| compound | symmetry | functional | remark | result |
|---|---|---|---|---|
| C6N4 | P-43m | HSE06+D3(BJ) | - | theoretical band-gap energy 5.43 eV |
| MnRhNiAl | Pmmm | SevenNet-0 (machine-learned potential) | doubtful: it relaxed to a cell whose proportions differ from the given one's by over 8% | arithmetic mean of the Voigt and Reuss shear moduli 39.91 GPa; Hill-averaged Young's modulus 110.2 GPa; VRH Poisson's ratio 0.381; aggregate compressional wave velocity VP 5.219 km/s; transverse sound velocity vt of the polycrystalline aggregate 2.289 km/s; elastic-constant Debye temperature TD 325.0 K |